{"formula": "gaseous YI2", "xc": "PBE0-D3(BJ)", "interatomic distance between the central yttrium atom and the iodine atom of the ligand [Å]": 2.793, "partial charge on the central Y from IAO population analysis [e]": 0.72, "q(Y) of the central atom from Bader analysis [e]": 1.38}